First-principles data

gaseous MnCp(CO)(NCMe)⁺ (sextet, cation of: (acetonitrile)(carbonyl)(cyclopentadienyl)manganese) was studied in ωB97X-D3(BJ) (remark: a ground state's spin is unsure), where its carbonyl ligand Hirshfeld spin population equals 0.07 and its Hirshfeld α−β spin population on MeCN equals 0.10.
gaseous CoCp(CO)(CNMe)⁺ (doublet, cation of: carbonyl(cyclopentadienyl)(methyl isocyanide)cobalt) was studied in ωB97X-D3(BJ), where its carbonyl ligand Hirshfeld spin population equals 0.01 and its Hirshfeld spin population on the methyl isocyanide ligand equals 0.01.